DFT results

Formula; Case; Theory; Remark; Result
a 5-atom Ru cluster on TiN(111), with a full layer of O in the places of the next N; lowest heaped or upright form; r2SCAN+rVV10; an idealized termination; "shortest Ru-Ru internuclear distance in the cluster 2.27 Å; d_min to surface O 2.03 Å; net atomic charge summed over the cluster, Bader method 1.54 e; total Hirshfeld spin moment of the cluster 5.8 Bohr magnetons; E_adh, frozen free-cluster reference (positive = bound) 4.94 eV"
a 2-atom Ru cluster on Si(100)-(2×1), with one Cl on each dimer atom; lowest form found, including any reaction with the surface; r2SCAN+rVV10; "may include a change of the surface itself; an atom lies within the surface; it reacts with the surface, and a lower structure may well be missing"; "shortest Ru-Ru internuclear distance in the cluster 2.65 Å; d_min to surface Si 2.25 Å; total Hirshfeld spin moment of the cluster 0.0 Bohr magnetons; E_adh, frozen free-cluster reference (positive = bound) 8.14 eV"
Ru6/W(110); most stable flat-lying geometry; r2SCAN+rVV10; -; "shortest Ru-Ru internuclear distance in the cluster 2.81 Å; d_min to surface W 2.38 Å; net atomic charge summed over the cluster, Bader method -3.45 e; total Hirshfeld spin moment of the cluster 0.0 Bohr magnetons; E_adh, frozen free-cluster reference (positive = bound) 32.69 eV"
adsorbed ruthenium cluster of 2 atoms on single-layer MoSe2; most stable flat-lying geometry; r2SCAN+rVV10; the flat form isn't level; "shortest Ru-Ru internuclear distance in the cluster 2.32 Å; d_min to surface Se 2.33 Å; net atomic charge summed over the cluster, Bader method 0.39 e; total Hirshfeld spin moment of the cluster 3.5 Bohr magnetons; E_adh, frozen free-cluster reference (positive = bound) 2.69 eV"
a 3-atom Ru cluster on monolayer WS2; lowest flat-lying form; r2SCAN+rVV10; -; "shortest Ru-Ru internuclear distance in the cluster 2.77 Å; d_min to surface S 2.14 Å; net atomic charge summed over the cluster, Bader method 0.67 e; total Hirshfeld spin moment of the cluster 0.0 Bohr magnetons; E_adh, frozen free-cluster reference (positive = bound) 5.17 eV"
a 6-atom Ru cluster on β-Si3N4(10-10) with 4.5 NH2 and 4.5 NH per nm²; lowest heaped or upright form; r2SCAN+rVV10; -; "shortest Ru-Ru internuclear distance in the cluster 2.26 Å; d_min to surface N 2.18 Å; net atomic charge summed over the cluster, Bader method -0.13 e; total Hirshfeld spin moment of the cluster 3.8 Bohr magnetons; E_adh, frozen free-cluster reference (positive = bound) 4.83 eV"
6-atom Ru nucleus on a substrate-free MoS2 monolayer with one S vacancy for every 16 top S sites; lowest-energy 3D or upright configuration; r2SCAN+rVV10; -; "shortest Ru-Ru internuclear distance in the cluster 2.45 Å; d_min to surface S 2.33 Å; net atomic charge summed over the cluster, Bader method 0.77 e; total Hirshfeld spin moment of the cluster 6.0 Bohr magnetons; E_adh, frozen free-cluster reference (positive = bound) 8.61 eV"
adsorbed ruthenium cluster of 6 atoms on clean TiC(100); lowest-energy 3D or upright configuration; r2SCAN+rVV10; -; "shortest Ru-Ru internuclear distance in the cluster 2.40 Å; d_min to surface C 1.92 Å; net atomic charge summed over the cluster, Bader method -0.23 e; total Hirshfeld spin moment of the cluster 5.4 Bohr magnetons; E_adh, frozen free-cluster reference (positive = bound) 14.14 eV"
Ru_5 cluster on clean Si-Co-Si-trilayer-terminated CoSi2(111); most stable flat-lying geometry; r2SCAN+rVV10; the flat form isn't level; "shortest Ru-Ru internuclear distance in the cluster 2.38 Å; d_min to surface Si 2.31 Å; net atomic charge summed over the cluster, Bader method -2.78 e; total Hirshfeld spin moment of the cluster 0.9 Bohr magnetons; E_adh, frozen free-cluster reference (positive = bound) 23.07 eV"
Ru_4 on α-cristobalite SiO2(101) with 4.9 F/nm²; most stable flat-lying geometry; r2SCAN+rVV10; the flat form may be barely stable, or a saddle; "shortest Ru-Ru internuclear distance in the cluster 2.21 Å; d_min to surface Si 2.31 Å; net atomic charge summed over the cluster, Bader method 0.35 e; total Hirshfeld spin moment of the cluster 0.0 Bohr magnetons; E_adh, frozen free-cluster reference (positive = bound) 1.36 eV"
Ru6/Rh(111); most stable flat-lying geometry; DFT (PBEsol); -; "shortest Ru-Ru internuclear distance in the cluster 2.48 Å; d_min to surface Rh 2.51 Å; net atomic charge summed over the cluster, Bader method 0.49 e; total Hirshfeld spin moment of the cluster 0.0 Bohr magnetons; E_adh, frozen free-cluster reference (positive = bound) 18.08 eV"
a 6-atom Ru cluster on bare cubic TaN(100), distorted; lowest heaped or upright form; DFT (PBEsol); a soft, vacancy-free slab, unlike the real crystal; "shortest Ru-Ru internuclear distance in the cluster 2.43 Å; d_min to surface N 1.97 Å; net atomic charge summed over the cluster, Bader method -1.15 e; total Hirshfeld spin moment of the cluster 0.0 Bohr magnetons; E_adh, frozen free-cluster reference (positive = bound) 16.52 eV"